r²SCAN run on double perovskite NaPr₂IrO₆, (001) slab, terminated by 1.5 O (out of 2 O), with NaIr beneath, from the bulk band edges (remark: 4f levels left out) finished: ionization potential = 4.6 eV
HSE06 run on indium niobium fluoride In₂Nb₃F₉ (space group C2/m), (001) slab, terminated by 2 In, with 5 F beneath, from the bulk band edges finished: ionization potential = 4.4 eV
r²SCAN run on double perovskite Sr₂NdBiO₆, (11-3) slab, terminated by 3 O, with O beneath, from the bulk band edges (remark: 4f levels left out) finished: ionization potential = 6.3 eV
HSE06 run on Ag₂GeO₃ (space group Cmc2₁), (110) slab, Ag-terminated, with O beneath, from the bulk band edges finished: ionization potential = 7.0 eV
r²SCAN+rVV10 run on ordered Rb₀.₅Li₀.₅Br (space group Cmcm), (100) slab, RbLiBr₂-terminated, with RbLiBr₂ beneath, from the bulk band edges finished: ionization potential = 6.6 eV
r²SCAN run on Cu₂ZnSiSe₃S (space group Cm), (11-1) slab, Se-terminated, with Si beneath, from the bulk band edges finished: ionization potential = 5.5 eV
r²SCAN run on KNaGeO₃ (space group Pna2₁), (010) slab, K-terminated, with O beneath, from the bulk band edges finished: ionization potential = 3.8 eV
r²SCAN run on calcium scandium tantalum oxide Ca₂ScTaO₆ (space group P2₁/m), (10-1) slab, CaO₂-terminated, with Ca beneath, from the bulk band edges finished: ionization potential = 5.3 eV
r²SCAN run on calcium niobium oxide CaNbO₄ (space group P-1), (100) slab, O-terminated, with O and Ca beneath, from the bulk band edges finished: ionization potential = 7.0 eV
HSE06 run on silver zinc aluminum selenide AgZn₂AlSe₄ (space group I-42m), (101) slab, terminated by half a layer of Ag, with Se beneath, from the bulk band edges finished: ionization potential = 6.2 eV
r²SCAN run on cubic double perovskite Sr₂GaSbO₆, (110) slab, terminated by half a layer of O, with Sr₂GaSbO₂ beneath, from the bulk band edges finished: ionization potential = 7.1 eV
r²SCAN run on calcium niobium oxide CaNb₂O₄ (space group Pbcm), (102) slab, terminated by 2 Nb, with Ca beneath, from the bulk band edges finished: ionization potential = 3.9 eV
r²SCAN run on potassium terbium copper sulfide KTb₂CuS₄ (space group Cmcm), (011) slab, S-terminated, with K and Tb beneath, from the bulk band edges (remark: 4f levels left out) finished: ionization potential = 4.1 eV
r²SCAN+rVV10 run on Ni₂P₂Se₃S₃ (space group P1), (112) slab, terminated by S (out of PS), with Se, Ni, P (out of PS) and S beneath, from the bulk band edges finished: ionization potential = 5.9 eV
r²SCAN run on SnRuTe (space group P21/c), (10-1) surface, ending in Sn over Te, from the bulk band edges finished: ionization potential = 4.7 eV
HSE06 run on Mg2SnGeP4 (space group I-4), (110) surface, ending in P over MgSn, from the bulk band edges finished: ionization potential = 5.8 eV
HSE06 run on CaAlSiH (space group P3m1), (10-10) slab, AlH-terminated, with Si beneath, from the bulk band edges finished: ionization potential = 5.6 eV
HSE06 run on rock-salt ScN (space group Fm-3m), (110) surface, ending in half a plane of ScN over ScN, from the bulk band edges finished: ionization potential = 4.1 eV
HSE06 run on double perovskite La₂ZnTiO₆, (010) slab, O-terminated, with O and La beneath, from the bulk band edges finished: ionization potential = 6.9 eV
r²SCAN run on antiferroelectric KCN, (100) slab, KCN-terminated, with KCN beneath, from the bulk band edges finished: ionization potential = 6.4 eV
r²SCAN run on Zn2GeSiN4 (space group I-4), (110) surface, ending in N over ZnSi, from the bulk band edges finished: ionization potential = 6.5 eV
r²SCAN+rVV10 run on In2Se5 (space group Cc), (001) surface, ending in Se over Se and In, from the bulk band edges finished: ionization potential = 5.5 eV
HSE06 run on α-TeO₂, (100) slab, Te-terminated, with O beneath, from the bulk band edges finished: ionization potential = 6.5 eV
r²SCAN+rVV10 run on TeSe5 (space group C2), (100) surface, ending in 2 Se over TeSe, from the bulk band edges finished: ionization potential = 5.2 eV
r²SCAN+U run on lanthanum vanadium oxide La₅V₂O₁₂ (space group C2), (100) slab, terminated by 2 La, with 4 O beneath, from the bulk band edges finished: ionization potential = 2.6 eV
r²SCAN run on Al3O3N (space group Pnma), (100) surface, ending in half a plane of AlON over Al2O2, AlON and Al2O2, from the bulk band edges finished: ionization potential = 7.3 eV
HSE06 run on strontium magnesium cobalt fluoride SrMgCo₂F₈ (space group P2/m), (10-1) slab, F-terminated, with F and 2 F beneath, from the bulk band edges finished: ionization potential = 7.3 eV
HSE06 run on barium magnesium phosphide BaMg₂P₂ (space group I4/mmm), (001) slab, terminated by half a layer of Ba, with P beneath, from the bulk band edges finished: ionization potential = 2.1 eV
HSE06 run on columbite NiNb₂O₆, (010) slab, terminated by 6 O, with Ni beneath, from the bulk band edges finished: ionization potential = 8.9 eV
r²SCAN run on Ba₂CuTeO₆ (space group P-1), (111) slab, Ba-terminated, with O beneath, from the bulk band edges finished: ionization potential = 4.2 eV
HSE06 run on Ca₂BN₂F (space group Pnma), (001) slab, Ca-terminated, with N beneath, from the bulk band edges finished: ionization potential = 5.6 eV
r²SCAN run on ordered Mg₀.₅Zn₀.₅S (space group Pna2₁), (110) slab, ZnS-terminated, with MgS beneath, from the bulk band edges finished: ionization potential = 6.5 eV